Relaxed structures from a DFT study of an As vacancy near the interface of pseudomorphic In0.5Ga0.5P on GaAs(001)

They can include metastable forms and reference structures, such as a clean host or a free molecule. Learned potentials proposed many of the starting structures, and made any amorphous part.

A periodic cell (As47Ga76In20P48, charge -4, net moment 1 μB), relaxed in r2SCAN:
191
Lattice="11.3359 0 0 0 11.3359 0 0 0 33.8213" pbc="T T T"
Ga 2.853 2.86 0.635
Ga 8.521 2.863 0.641
Ga 2.856 8.529 0.641
Ga 8.524 8.531 0.637
Ga 0.022 0.027 0.671
Ga 5.688 0.025 0.672
Ga 0.019 5.694 0.672
Ga 5.687 5.693 0.672
As 1.429 1.468 2.07
As 7.094 1.465 2.071
As 4.281 4.253 2.069
As 9.95 4.259 2.074
As 1.426 7.132 2.071
As 7.095 7.134 2.067
As 4.286 9.924 2.074
As 9.954 9.926 2.069
Ga 2.865 0.035 3.481
Ga 8.536 0.038 3.479
Ga 0.029 2.87 3.521
Ga 5.69 2.864 3.52
Ga 2.86 5.697 3.479
Ga 8.532 5.71 3.481
Ga 0.031 8.54 3.52
Ga 5.703 8.537 3.522
As 4.276 1.438 4.917
As 9.951 1.442 4.909
As 1.445 4.294 4.915
As 7.117 4.292 4.898
As 4.275 7.109 4.901
As 9.942 7.124 4.912
As 1.45 9.968 4.907
As 7.132 9.959 4.91
Ga 8.538 2.877 6.332
Ga 5.698 5.701 6.337
Ga 2.872 8.542 6.333
Ga 0.034 0.037 6.366
Ga 5.717 0.034 6.351
Ga 2.84 2.845 6.351
Ga 0.031 5.722 6.353
Ga 8.557 8.561 6.366
As 7.155 1.442 7.742
As 4.273 4.275 7.724
As 9.947 4.294 7.737
As 7.119 7.124 7.737
As 1.436 7.162 7.746
As 4.293 9.947 7.737
As 1.437 1.442 7.781
As 9.966 9.967 7.79
Ga 5.705 2.848 9.133
Ga 2.844 5.707 9.136
Ga 11.27 2.82 9.215
Ga 8.539 5.717 9.178
Ga 5.713 8.541 9.178
Ga 2.819 11.275 9.215
Ga 8.621 0.119 9.264
Ga 0.116 8.627 9.267
As 4.292 1.429 10.511
As 1.426 4.287 10.513
As 7.094 4.277 10.548
As 4.277 7.098 10.55
As 9.954 7.149 10.578
As 7.145 9.952 10.576
As 10.103 1.354 10.752
As 1.353 10.107 10.757
Ga 2.783 2.779 11.906
Ga 8.537 2.807 11.895
Ga 2.807 8.54 11.897
Ga 5.674 0.006 11.971
Ga 0.006 5.673 11.972
Ga 5.674 5.675 11.978
Ga 8.603 8.605 12.069
As 4.222 4.234 13.338
As 10.093 10.11 13.279
As 7.108 1.406 13.379
Ga 1.475 1.459 13.433
As 9.85 4.284 13.367
As 1.418 7.097 13.379
As 7.112 7.098 13.365
As 4.272 9.865 13.369
Ga 11.215 2.738 14.668
Ga 5.628 2.793 14.739
Ga 11.241 8.531 14.712
Ga 2.744 11.222 14.72
Ga 2.792 5.625 14.78
Ga 8.462 5.663 14.803
Ga 5.664 8.461 14.761
Ga 8.53 11.238 14.755
As 4.204 1.366 16.157
As 9.854 1.408 16.22
As 1.333 4.159 16.15
As 7.033 4.193 16.197
As 4.229 7.063 16.195
As 9.911 7.08 16.202
As 1.374 9.816 16.222
As 7.047 9.871 16.206
Ga 2.791 2.788 17.571
Ga 8.445 2.784 17.634
Ga 5.63 5.628 17.584
Ga 11.308 5.615 17.57
Ga 2.787 8.44 17.632
Ga 8.472 8.467 17.616
Ga 5.62 11.304 17.575
Ga 11.307 11.305 17.56
P 1.44 1.295 18.92
P 7.083 1.289 18.949
P 4.148 4.286 18.914
P 9.822 4.295 18.927
P 1.435 6.935 18.945
P 7.106 6.961 18.931
P 4.155 9.961 18.927
P 9.832 9.972 18.927
In 5.616 2.799 20.335
In 11.302 2.794 20.321
In 5.633 8.468 20.328
In 11.302 8.463 20.323
Ga 2.797 11.297 20.345
Ga 2.799 5.611 20.356
Ga 8.47 5.63 20.352
Ga 8.467 11.296 20.351
P 4.077 1.391 21.78
P 9.755 1.393 21.772
P 1.511 4.188 21.783
P 7.178 4.199 21.774
P 4.086 7.056 21.769
P 9.755 7.063 21.774
P 1.512 9.865 21.773
P 7.182 9.865 21.779
Ga 2.801 2.794 23.206
Ga 8.473 2.8 23.194
In 5.64 5.638 23.176
In 11.307 5.636 23.173
Ga 2.807 8.466 23.193
Ga 8.475 8.468 23.199
In 5.638 11.305 23.174
In 11.307 11.303 23.173
P 1.501 1.382 24.625
P 7.172 1.387 24.618
P 4.105 4.217 24.617
P 9.772 4.218 24.615
P 1.505 7.054 24.618
P 7.173 7.055 24.621
P 4.105 9.884 24.615
P 9.774 9.886 24.618
In 5.65 2.815 26.046
In 11.316 2.816 26.047
Ga 2.817 5.647 26.029
Ga 8.485 5.646 26.029
In 5.65 8.484 26.046
In 11.319 8.482 26.046
Ga 2.817 11.311 26.03
Ga 8.485 11.315 26.029
P 4.115 1.385 27.463
P 9.782 1.387 27.465
P 1.515 4.246 27.465
P 7.184 4.246 27.466
P 4.115 7.054 27.464
P 9.783 7.054 27.464
P 1.516 9.912 27.467
P 7.184 9.915 27.466
Ga 2.831 2.83 28.863
Ga 8.498 2.83 28.865
In 5.663 5.666 28.916
In 11.332 5.666 28.915
Ga 2.83 8.497 28.865
Ga 8.499 8.499 28.864
In 5.664 11.334 28.916
In 11.331 11.334 28.915
P 1.542 1.443 30.31
P 7.21 1.443 30.31
P 4.115 4.224 30.311
P 9.783 4.225 30.31
P 1.542 7.111 30.31
P 7.21 7.112 30.309
P 4.116 9.892 30.311
P 9.783 9.893 30.311
Ga 2.843 0.013 31.712
Ga 8.512 0.014 31.713
Ga 2.843 5.681 31.712
Ga 8.511 5.682 31.712
In 0.007 2.847 31.76
In 5.676 2.848 31.761
In 0.009 8.517 31.762
In 5.676 8.515 31.761
P 4.199 1.34 33.158
P 9.866 1.342 33.16
P 1.486 4.357 33.156
P 7.154 4.357 33.157
P 4.198 7.008 33.159
P 9.866 7.009 33.158
P 1.488 10.025 33.159
P 7.155 10.025 33.157

A periodic cell (As47Ga76In20P48, charge -3), relaxed in r2SCAN:
191
Lattice="11.3359 0 0 0 11.3359 0 0 0 33.8213" pbc="T T T"
Ga 2.842 2.842 0.638
Ga 8.51 2.845 0.644
Ga 2.844 8.51 0.644
Ga 8.513 8.513 0.64
Ga 0.011 0.012 0.674
Ga 5.677 0.01 0.674
Ga 0.008 5.679 0.674
Ga 5.676 5.678 0.675
As 7.083 1.45 2.068
As 1.418 1.454 2.066
As 4.27 4.237 2.064
As 9.94 4.243 2.068
As 1.415 7.117 2.068
As 7.085 7.12 2.063
As 4.275 9.908 2.068
As 9.943 9.91 2.063
Ga 2.85 0.016 3.481
Ga 8.522 0.019 3.481
Ga 5.676 2.847 3.522
Ga 0.015 2.852 3.522
Ga 2.846 5.677 3.481
Ga 8.518 5.691 3.482
Ga 0.018 8.523 3.522
Ga 5.69 8.52 3.523
As 4.262 1.421 4.911
As 9.938 1.425 4.904
As 1.432 4.278 4.912
As 7.103 4.277 4.895
As 4.262 7.092 4.895
As 9.929 7.107 4.906
As 7.118 9.944 4.906
As 1.437 9.951 4.904
Ga 8.526 2.862 6.332
Ga 5.686 5.687 6.338
Ga 2.86 8.527 6.333
Ga 0.021 0.023 6.366
Ga 5.704 0.02 6.351
Ga 2.828 2.829 6.351
Ga 0.018 5.707 6.353
Ga 8.544 8.545 6.366
As 7.143 1.43 7.738
As 4.261 4.262 7.721
As 9.936 4.281 7.734
As 1.425 7.148 7.741
As 7.108 7.112 7.734
As 4.282 9.935 7.734
As 1.425 1.43 7.777
As 9.954 9.954 7.786
Ga 5.697 2.84 9.133
Ga 2.837 5.698 9.136
Ga 11.262 2.811 9.215
Ga 8.531 5.708 9.178
Ga 5.705 8.532 9.178
Ga 2.811 11.265 9.215
Ga 8.61 0.11 9.261
Ga 0.107 8.615 9.264
As 4.285 1.422 10.509
As 1.419 4.279 10.511
As 7.088 4.27 10.546
As 4.27 7.092 10.548
As 9.947 7.143 10.575
As 7.138 9.945 10.574
As 10.094 1.344 10.748
As 1.343 10.098 10.751
Ga 2.782 2.778 11.905
Ga 8.534 2.803 11.895
Ga 2.802 8.537 11.897
Ga 5.671 0.004 11.972
Ga 0.003 5.671 11.972
Ga 5.673 5.674 11.978
Ga 8.602 8.605 12.069
As 4.222 4.236 13.338
As 10.095 10.114 13.275
As 7.107 1.406 13.379
Ga 1.482 1.469 13.445
As 9.848 4.284 13.366
As 1.416 7.097 13.379
As 7.112 7.1 13.364
As 4.269 9.866 13.368
Ga 11.218 2.748 14.673
Ga 5.632 2.799 14.74
Ga 11.245 8.538 14.71
Ga 2.752 11.228 14.725
Ga 2.796 5.631 14.781
Ga 8.466 5.67 14.803
Ga 5.669 8.467 14.76
Ga 8.535 11.244 14.754
As 4.211 1.376 16.162
As 9.859 1.417 16.222
As 1.338 4.169 16.155
As 7.038 4.201 16.199
As 4.235 7.073 16.196
As 9.916 7.09 16.203
As 1.379 9.823 16.223
As 7.052 9.88 16.206
Ga 2.8 2.8 17.575
Ga 8.453 2.797 17.635
Ga 5.639 5.64 17.585
Ga 11.317 5.629 17.572
Ga 2.796 8.453 17.633
Ga 8.48 8.48 17.616
Ga 5.631 11.317 17.576
Ga 11.316 11.317 17.56
P 1.45 1.308 18.923
P 4.158 4.302 18.92
P 9.831 4.311 18.931
P 1.445 6.949 18.95
P 7.116 6.974 18.934
P 4.164 9.976 18.931
P 9.842 9.988 18.931
P 7.095 1.302 18.953
In 5.629 2.814 20.333
In 11.314 2.81 20.319
In 5.645 8.483 20.326
In 11.313 8.479 20.321
Ga 2.808 11.313 20.348
Ga 2.809 5.628 20.36
Ga 8.481 5.646 20.355
Ga 8.479 11.313 20.355
P 4.09 1.41 21.786
P 9.768 1.413 21.779
P 1.523 4.202 21.787
P 7.19 4.213 21.778
P 4.1 7.076 21.776
P 9.768 7.083 21.78
P 1.524 9.88 21.778
P 7.194 9.88 21.783
Ga 2.812 2.811 23.209
Ga 8.484 2.817 23.198
In 5.652 5.653 23.174
In 11.319 5.652 23.171
Ga 2.817 8.483 23.197
Ga 8.485 8.485 23.202
In 5.651 11.32 23.172
In 11.319 11.319 23.171
P 1.514 1.395 24.63
P 7.186 1.4 24.622
P 4.118 4.237 24.622
P 9.785 4.238 24.621
P 1.519 7.068 24.622
P 7.186 7.068 24.625
P 4.118 9.904 24.621
P 9.786 9.906 24.623
In 5.658 2.825 26.043
In 11.323 2.826 26.044
Ga 2.823 5.657 26.032
Ga 8.492 5.657 26.033
In 5.658 8.493 26.044
In 11.327 8.493 26.043
Ga 2.823 11.322 26.034
Ga 8.491 11.326 26.032
P 4.125 1.397 27.465
P 9.792 1.397 27.466
P 1.524 4.254 27.466
P 7.193 4.254 27.466
P 4.125 7.065 27.465
P 9.794 7.066 27.465
P 1.525 9.92 27.468
P 7.193 9.922 27.466
Ga 2.83 2.83 28.863
Ga 8.498 2.83 28.864
In 5.665 5.666 28.914
In 11.333 5.666 28.914
Ga 2.831 8.497 28.865
Ga 8.499 8.499 28.864
In 5.665 11.334 28.915
In 11.333 11.334 28.914
P 1.546 1.442 30.308
P 7.214 1.442 30.308
P 4.118 4.223 30.307
P 9.786 4.223 30.307
P 1.546 7.11 30.308
P 7.214 7.11 30.308
P 4.119 9.89 30.307
P 9.787 9.891 30.308
Ga 2.838 0.003 31.711
Ga 8.506 0.005 31.712
Ga 2.837 5.671 31.711
Ga 8.505 5.672 31.711
In 0.003 2.84 31.759
In 5.672 2.839 31.759
In 0.005 8.508 31.76
In 5.672 8.507 31.76
P 4.195 1.331 33.152
P 9.862 1.333 33.154
P 1.483 4.348 33.152
P 7.151 4.348 33.154
P 4.194 6.999 33.153
P 9.863 7 33.152
P 1.485 10.016 33.155
P 7.152 10.016 33.153

A periodic cell (As47Ga76In20P48, charge -2, net moment 1 μB), relaxed in r2SCAN:
191
Lattice="11.3359 0 0 0 11.3359 0 0 0 33.8213" pbc="T T T"
Ga 2.845 2.846 0.635
Ga 8.512 2.848 0.641
Ga 2.846 8.514 0.641
Ga 8.514 8.516 0.637
Ga 0.013 0.015 0.674
Ga 5.679 0.013 0.671
Ga 0.011 5.681 0.671
Ga 5.678 5.681 0.673
As 1.422 1.458 2.068
As 7.085 1.453 2.067
As 4.272 4.241 2.064
As 9.943 4.247 2.067
As 1.417 7.121 2.067
As 7.087 7.123 2.064
As 4.278 9.912 2.067
As 9.944 9.913 2.064
Ga 2.856 0.022 3.477
Ga 8.524 0.023 3.475
Ga 0.02 2.859 3.518
Ga 5.681 2.852 3.515
Ga 2.849 5.684 3.475
Ga 8.523 5.695 3.476
Ga 0.021 8.526 3.516
Ga 5.693 8.525 3.517
As 4.271 1.427 4.912
As 9.942 1.43 4.9
As 1.437 4.287 4.912
As 7.108 4.281 4.894
As 4.265 7.098 4.894
As 9.933 7.11 4.906
As 7.12 9.948 4.906
As 1.44 9.957 4.901
Ga 5.711 0.027 6.349
Ga 2.838 2.842 6.34
Ga 8.532 2.866 6.323
Ga 5.691 5.694 6.327
Ga 2.863 8.534 6.323
Ga 0.026 0.028 6.353
Ga 0.024 5.715 6.35
Ga 8.544 8.546 6.356
As 7.156 1.435 7.743
As 4.271 4.272 7.718
As 9.938 4.285 7.732
As 7.11 7.115 7.734
As 1.429 7.163 7.745
As 4.285 9.938 7.732
As 1.433 1.438 7.763
As 9.957 9.958 7.777
Ga 5.71 2.851 9.122
Ga 2.847 5.713 9.123
Ga 11.282 2.821 9.195
Ga 8.536 5.712 9.172
Ga 5.709 8.538 9.171
Ga 2.82 11.286 9.196
Ga 8.619 0.097 9.256
Ga 0.094 8.625 9.259
As 4.297 1.431 10.495
As 1.426 4.295 10.495
As 7.099 4.272 10.548
As 4.271 7.105 10.549
As 9.946 7.145 10.576
As 7.139 9.945 10.575
As 10.103 1.363 10.737
As 1.361 10.109 10.741
Ga 2.789 2.791 11.872
Ga 8.534 2.8 11.914
Ga 2.8 8.539 11.916
Ga 5.675 0.015 11.96
Ga 0.014 5.677 11.959
Ga 5.669 5.671 11.977
Ga 8.597 8.6 12.066
Ga 1.449 1.429 13.34
As 4.216 4.229 13.331
As 10.09 10.108 13.267
As 7.106 1.402 13.382
As 9.876 4.268 13.358
As 1.413 7.096 13.381
As 7.107 7.094 13.361
As 4.254 9.892 13.362
Ga 11.219 2.737 14.73
Ga 5.627 2.797 14.734
Ga 11.231 8.531 14.707
Ga 2.796 5.628 14.775
Ga 8.467 5.656 14.818
Ga 5.657 8.467 14.776
Ga 2.733 11.222 14.78
Ga 8.528 11.229 14.75
As 4.2 1.382 16.158
As 9.851 1.392 16.228
As 1.35 4.162 16.155
As 7.032 4.192 16.197
As 4.227 7.065 16.195
As 9.911 7.083 16.202
As 1.355 9.811 16.231
As 7.049 9.874 16.206
Ga 2.799 2.797 17.596
Ga 8.448 2.796 17.643
Ga 5.637 5.636 17.593
Ga 11.306 5.621 17.577
Ga 2.798 8.446 17.643
Ga 8.473 8.471 17.626
Ga 5.622 11.304 17.58
Ga 11.307 11.306 17.587
P 1.447 1.303 18.929
P 7.088 1.296 18.946
P 4.158 4.298 18.923
P 9.828 4.303 18.932
P 1.44 6.942 18.944
P 7.112 6.968 18.936
P 4.16 9.97 18.933
P 9.833 9.976 18.938
In 5.629 2.81 20.343
In 11.311 2.806 20.332
In 5.643 8.479 20.337
In 11.311 8.471 20.332
Ga 2.807 5.625 20.367
Ga 8.477 5.642 20.363
Ga 2.805 11.309 20.359
Ga 8.471 11.307 20.362
P 4.09 1.405 21.786
P 9.762 1.408 21.778
P 1.52 4.202 21.788
P 7.188 4.21 21.78
P 4.096 7.072 21.777
P 9.765 7.076 21.782
P 1.521 9.875 21.779
P 7.19 9.877 21.785
Ga 2.81 2.808 23.214
Ga 8.482 2.814 23.204
In 11.318 5.649 23.181
In 5.649 5.651 23.181
Ga 2.815 8.48 23.203
Ga 8.483 8.481 23.208
In 5.648 11.318 23.182
In 11.316 11.316 23.178
P 1.512 1.394 24.628
P 7.184 1.399 24.624
P 4.116 4.234 24.623
P 9.783 4.234 24.623
P 1.517 7.066 24.624
P 7.184 7.066 24.625
P 4.116 9.9 24.622
P 9.784 9.902 24.624
In 5.657 2.824 26.049
In 11.322 2.823 26.05
Ga 2.822 5.655 26.036
Ga 8.49 5.655 26.036
In 5.656 8.492 26.049
In 11.325 8.491 26.049
Ga 2.821 11.321 26.037
Ga 8.49 11.324 26.036
P 4.124 1.395 27.465
P 9.791 1.395 27.467
P 1.523 4.253 27.466
P 7.192 4.253 27.467
P 4.124 7.063 27.466
P 9.792 7.064 27.466
P 1.524 9.92 27.468
P 7.192 9.921 27.467
Ga 2.83 2.829 28.865
Ga 8.497 2.83 28.866
In 5.665 5.666 28.916
In 11.333 5.666 28.917
Ga 2.83 8.497 28.866
Ga 8.498 8.498 28.866
In 5.665 11.334 28.917
In 11.332 11.333 28.917
P 1.546 1.442 30.309
P 7.214 1.443 30.309
P 4.118 4.223 30.308
P 9.785 4.223 30.308
P 1.546 7.111 30.309
P 7.214 7.11 30.309
P 4.118 9.89 30.308
P 9.786 9.891 30.309
Ga 2.839 0.004 31.71
Ga 8.507 0.006 31.712
Ga 2.838 5.673 31.71
Ga 8.506 5.673 31.711
In 0.004 2.84 31.758
In 5.673 2.841 31.758
In 0.006 8.509 31.759
In 5.673 8.508 31.759
P 4.196 1.333 33.152
P 9.864 1.335 33.156
P 1.484 4.35 33.153
P 7.152 4.35 33.155
P 4.195 7.001 33.154
P 9.864 7.002 33.153
P 1.486 10.018 33.156
P 7.153 10.018 33.154

A periodic cell (As47Ga76In20P48, charge -2, net moment 1 μB), relaxed in r2SCAN:
191
Lattice="11.3359 0 0 0 11.3359 0 0 0 33.8213" pbc="T T T"
Ga 2.829 2.835 0.632
Ga 8.499 2.837 0.637
Ga 2.832 8.505 0.637
Ga 8.499 8.504 0.634
Ga 5.665 0.002 0.669
Ga 11.335 0.004 0.665
Ga 5.665 5.67 0.666
Ga 11.333 5.67 0.669
As 1.401 1.443 2.063
As 7.07 1.442 2.064
As 4.257 4.231 2.058
As 9.927 4.232 2.066
As 1.402 7.11 2.064
As 7.07 7.11 2.062
As 4.258 9.901 2.067
As 9.929 9.902 2.058
Ga 2.828 0.005 3.474
Ga 8.503 0.004 3.468
Ga 5.659 2.837 3.509
Ga 11.333 2.837 3.517
Ga 2.83 5.667 3.468
Ga 8.497 5.672 3.471
Ga 5.665 8.505 3.512
Ga 11.332 8.511 3.509
As 4.24 1.416 4.902
As 9.909 1.411 4.903
As 1.419 4.263 4.903
As 7.078 4.264 4.894
As 4.242 7.075 4.896
As 9.909 7.089 4.894
As 1.415 9.933 4.902
As 7.091 9.931 4.896
Ga 5.673 0.007 6.329
Ga 11.333 0.007 6.345
Ga 2.826 2.836 6.342
Ga 8.483 2.837 6.326
Ga 5.66 5.67 6.338
Ga 11.333 5.687 6.329
Ga 2.827 8.497 6.325
Ga 8.5 8.509 6.334
As 1.411 1.423 7.747
As 7.074 1.425 7.746
As 4.249 4.258 7.749
As 9.893 4.276 7.71
As 1.41 7.096 7.746
As 7.079 7.092 7.742
As 4.266 9.903 7.714
As 9.911 9.92 7.749
Ga 11.297 2.873 9.141
Ga 2.861 11.31 9.148
Ga 8.503 0.013 9.187
Ga 5.647 2.831 9.195
Ga 2.821 5.667 9.187
Ga 8.492 5.678 9.183
Ga 0.003 8.522 9.195
Ga 5.668 8.503 9.183
As 4.202 1.428 10.577
As 9.944 1.424 10.56
As 1.412 4.225 10.56
As 7.082 4.253 10.596
As 4.243 7.097 10.596
As 9.916 7.089 10.596
As 7.074 9.926 10.596
As 1.408 9.966 10.576
Ga 5.611 0.014 11.991
Ga 8.552 2.836 11.992
Ga 5.612 5.622 12.028
Ga 11.335 5.619 11.988
Ga 2.82 8.559 11.995
Ga 8.549 8.559 12.032
Ga 0.382 0.42 12.064
Ga 2.412 2.45 12.071
As 4.105 4.121 13.296
As 10.054 10.071 13.296
As 7.091 1.411 13.384
As 1.421 7.076 13.384
As 7.091 7.077 13.387
As 10.103 4.07 13.452
As 4.072 10.101 13.455
Ga 5.62 2.848 14.733
Ga 11.325 8.551 14.733
Ga 0.477 2.359 14.762
Ga 2.848 5.616 14.779
Ga 8.576 5.595 14.788
Ga 5.605 8.565 14.755
Ga 8.556 11.325 14.779
Ga 2.445 0.39 14.864
As 9.975 1.426 16.194
As 4.255 1.458 16.223
As 1.421 4.187 16.196
As 7.074 4.216 16.179
As 4.256 7.098 16.183
As 9.945 7.107 16.178
As 1.39 9.907 16.222
As 7.083 9.905 16.182
Ga 8.521 2.828 17.598
Ga 0.006 5.649 17.566
Ga 5.684 5.674 17.577
Ga 2.836 8.5 17.613
Ga 8.498 8.487 17.609
Ga 5.67 11.333 17.58
Ga 11.297 11.298 17.626
Ga 2.874 2.875 17.659
P 1.478 1.327 18.926
P 7.155 1.326 18.923
P 9.865 4.334 18.923
P 1.478 6.985 18.923
P 7.146 6.996 18.932
P 4.2 10 18.927
P 4.228 4.361 18.962
P 9.841 9.974 18.962
In 0.007 2.827 20.325
In 5.689 2.827 20.337
In 0.006 8.481 20.337
In 5.67 8.501 20.333
Ga 2.833 0.001 20.352
Ga 2.841 5.675 20.369
Ga 8.509 5.662 20.358
Ga 8.495 11.329 20.37
P 4.126 1.431 21.775
P 9.792 1.431 21.778
P 1.55 4.232 21.777
P 7.226 4.232 21.785
P 4.125 7.106 21.788
P 9.791 7.091 21.786
P 1.551 9.897 21.775
P 7.21 9.898 21.789
In 5.665 -0.001 23.182
Ga 2.837 2.83 23.2
Ga 8.51 2.831 23.207
In 0.004 5.66 23.181
In 5.672 5.665 23.177
Ga 2.836 8.505 23.208
Ga 8.504 8.498 23.206
In 0.004 11.332 23.172
P 1.537 1.412 24.621
P 7.204 1.414 24.622
P 4.135 4.25 24.62
P 9.806 4.248 24.628
P 1.536 7.082 24.622
P 7.204 7.08 24.625
P 4.133 9.921 24.628
P 9.805 9.919 24.621
Ga 2.833 0 26.036
In 0.005 2.829 26.047
In 5.669 2.833 26.044
Ga 2.836 5.667 26.032
Ga 8.504 5.666 26.035
In 0.001 8.501 26.045
In 5.669 8.5 26.046
Ga 8.504 11.334 26.032
P 4.134 1.407 27.466
P 9.803 1.404 27.466
P 1.536 4.261 27.465
P 7.202 4.261 27.466
P 4.134 7.072 27.465
P 9.802 7.074 27.465
P 1.533 9.93 27.466
P 7.203 9.93 27.465
In 5.668 0 28.912
Ga 2.835 2.835 28.864
Ga 8.502 2.833 28.862
In 0.001 5.667 28.912
In 5.668 5.667 28.914
Ga 2.833 8.501 28.862
Ga 8.502 8.502 28.863
In -0.001 11.335 28.915
P 1.547 1.444 30.307
P 7.215 1.444 30.306
P 4.119 4.226 30.309
P 9.787 4.226 30.305
P 1.547 7.112 30.307
P 7.215 7.112 30.307
P 4.119 9.893 30.305
P 9.786 9.893 30.309
Ga 2.833 0.001 31.707
Ga 8.5 0.002 31.708
Ga 2.832 5.67 31.708
Ga 8.501 5.669 31.707
In 5.667 2.834 31.755
In 11.334 2.836 31.753
In -0.001 8.502 31.755
In 5.666 8.503 31.754
P 4.187 1.327 33.152
P 9.854 1.33 33.151
P 1.475 4.344 33.151
P 7.145 4.344 33.152
P 4.187 6.997 33.152
P 9.855 6.995 33.153
P 1.477 10.012 33.152
P 7.143 10.012 33.152

A periodic cell (As47Ga76In20P48, charge -2, net moment 1 μB), relaxed in r2SCAN:
191
Lattice="11.3359 0 0 0 11.3359 0 0 0 33.8213" pbc="T T T"
Ga 2.849 2.821 0.637
Ga 8.515 2.821 0.638
Ga 2.846 8.489 0.638
Ga 8.515 8.489 0.638
Ga 0.013 5.656 0.671
Ga 5.681 5.655 0.671
Ga 0.013 11.322 0.67
Ga 5.681 11.324 0.671
As 1.424 1.421 2.066
As 7.09 1.423 2.071
As 4.28 4.214 2.071
As 9.947 4.213 2.069
As 1.422 7.091 2.071
As 7.09 7.091 2.069
As 4.279 9.882 2.068
As 9.947 9.88 2.071
Ga 0.021 2.815 3.51
Ga 5.686 2.817 3.518
Ga 2.851 5.651 3.476
Ga 8.52 5.651 3.474
Ga 0.018 8.485 3.518
Ga 5.685 8.486 3.513
Ga 2.852 11.319 3.475
Ga 8.52 11.319 3.476
As 4.266 1.389 4.908
As 9.941 1.388 4.903
As 1.444 4.233 4.904
As 7.115 4.238 4.908
As 4.268 7.06 4.905
As 9.935 7.053 4.908
As 1.443 9.908 4.907
As 7.108 9.906 4.905
Ga 2.854 2.81 6.34
Ga 8.535 2.812 6.334
Ga 0.023 5.637 6.338
Ga 5.689 5.648 6.337
Ga 2.857 8.483 6.338
Ga 8.523 8.482 6.333
Ga 0.025 11.317 6.343
Ga 5.689 11.314 6.342
As 7.124 1.393 7.737
As 4.279 4.225 7.742
As 1.443 7.05 7.737
As 7.108 7.064 7.743
As 9.945 9.891 7.743
As 1.437 1.399 7.755
As 9.954 4.216 7.759
As 4.267 9.904 7.751
Ga 0.032 2.804 9.216
Ga 5.706 2.807 9.164
Ga 2.858 5.635 9.184
Ga 8.53 5.642 9.174
Ga 0.028 8.466 9.165
Ga 5.689 8.482 9.172
Ga 2.849 11.323 9.202
Ga 8.537 11.313 9.185
As 4.31 1.4 10.573
As 9.969 1.361 10.623
As 1.476 4.203 10.62
As 7.117 4.223 10.581
As 4.275 7.064 10.574
As 9.948 7.055 10.581
As 1.436 9.863 10.575
As 7.108 9.895 10.574
Ga 8.519 2.787 12.018
Ga 0.048 5.65 12.014
Ga 5.707 5.666 11.998
Ga 2.912 8.523 12.034
Ga 8.507 8.465 12.003
Ga 5.647 11.258 12.03
Ga 2.949 2.807 12.088
Ga 0.03 11.225 12.089
Ga 1.441 1.4 13.365
As 7.065 1.4 13.412
As 9.947 4.226 13.413
As 4.321 4.29 13.429
As 1.431 7.101 13.411
As 7.08 7.088 13.414
As 9.886 9.854 13.431
As 4.099 10.074 13.477
Ga 5.584 8.585 14.74
Ga 2.844 5.682 14.828
Ga 8.487 11.327 14.829
Ga 0.013 2.818 14.89
Ga 5.617 2.778 14.884
Ga 8.503 5.665 14.853
Ga 0.058 8.551 14.885
As 4.066 1.325 16.047
As 1.525 10.086 16.049
As 7.068 4.228 16.227
As 4.249 7.146 16.221
As 9.93 7.113 16.227
As 7.031 9.912 16.221
As 9.91 1.415 16.262
As 1.427 4.251 16.261
Ga 5.565 0.083 17.522
Ga 2.904 2.793 17.6
Ga 5.654 5.689 17.605
Ga 11.328 5.69 17.637
Ga 8.479 8.517 17.637
Ga 2.749 8.599 17.556
Ga 0.043 11.264 17.568
Ga 8.478 2.838 17.67
P 1.468 1.335 18.923
P 7.098 1.327 18.93
P 4.189 4.352 18.941
P 1.475 7.037 18.933
P 7.131 7.009 18.947
P 4.175 10.024 18.914
P 9.848 10.011 18.939
P 9.861 4.337 18.957
Ga 2.823 0.01 20.347
In 0.01 2.823 20.336
In 5.656 2.847 20.339
In 5.641 8.529 20.318
In 11.322 8.514 20.339
Ga 8.477 0.005 20.352
Ga 2.827 5.69 20.353
Ga 8.493 5.675 20.373
P 4.111 1.439 21.783
P 9.776 1.435 21.777
P 1.546 4.244 21.779
P 7.209 4.239 21.79
P 4.115 7.115 21.782
P 9.784 7.106 21.79
P 1.541 9.912 21.783
P 7.201 9.905 21.782
In 5.659 0.007 23.176
In 11.327 0.005 23.174
Ga 2.83 2.841 23.203
Ga 8.499 2.835 23.205
In 5.66 5.678 23.175
In 11.334 5.669 23.178
Ga 2.826 8.51 23.204
Ga 8.492 8.507 23.204
P 1.53 1.418 24.624
P 7.199 1.416 24.627
P 4.133 4.256 24.626
P 9.801 4.253 24.627
P 1.532 7.085 24.627
P 7.198 7.085 24.628
P 4.13 9.924 24.627
P 9.798 9.922 24.625
Ga 2.831 0.002 26.034
Ga 8.5 0 26.035
In 0 2.834 26.046
In 5.667 2.836 26.044
Ga 2.833 5.669 26.035
Ga 8.501 5.668 26.034
In 5.665 8.505 26.045
In 11.334 8.503 26.044
P 4.136 1.405 27.469
P 9.804 1.403 27.47
P 1.537 4.259 27.47
P 7.205 4.259 27.47
P 4.136 7.072 27.47
P 9.804 7.071 27.469
P 1.535 9.927 27.47
P 7.204 9.927 27.47
Ga 2.838 2.83 28.865
Ga 8.506 2.829 28.865
In 0.003 5.665 28.913
In 5.672 5.665 28.913
Ga 2.837 8.498 28.864
Ga 8.505 8.497 28.864
In 0.003 11.332 28.914
In 5.671 11.333 28.913
P 1.555 1.435 30.313
P 7.223 1.435 30.312
P 4.128 4.218 30.312
P 9.796 4.218 30.312
P 1.555 7.103 30.312
P 7.223 7.103 30.313
P 4.127 9.886 30.312
P 9.795 9.886 30.312
Ga 2.843 5.66 31.71
Ga 8.511 5.659 31.71
Ga 2.843 11.327 31.71
Ga 8.51 11.327 31.71
In 0.008 2.826 31.757
In 5.677 2.826 31.755
In 0.008 8.494 31.755
In 5.676 8.494 31.756
P 4.203 1.315 33.157
P 9.869 1.315 33.158
P 1.491 4.33 33.159
P 7.158 4.329 33.158
P 4.201 6.983 33.158
P 9.87 6.983 33.158
P 1.49 9.997 33.158
P 7.158 9.998 33.158
